Calculated properties

triclinic Al₂₀Li₄O₃₁ (No. 1), element: O
functional: r²SCAN, initial state alone
mean initial-state estimate of the O 1s binding energy: 528.31 eV
range of the initial-state estimates of O 1s over the sites: 0.86 eV